Calculated properties

Calculations on a surface Ru atom (bonded to 9 Ru, and to 2 C of the adsorbate; level with the adsorbate-free surface's top heavy atom; one of 2 alike) beside the adsorbed product of the step aniline → NHPh* + H* (aniline dissociates at a bond to H) on clean Ru(0001) (coverage 0.99 × 10¹⁴ cm⁻²) with r²SCAN ΔSCF on r²SCAN+rVV10 geometries (remark: its lab check passed, but had no case like this; the product may have lower forms) yield a Ru 3d5/2 core-level binding energy relative to E_F (calibrated against one experimental peak) of 279.71 eV, a XPS chemical shift of Ru 3d5/2 from the substrate component of -0.28 eV, a Ru 3d5/2 BE shift from the substrate line (initial-state part only) of -0.27 eV and a Ru 3d5/2 XPS shift due to final-state effects, measured from the substrate's own peak of -0.01 eV.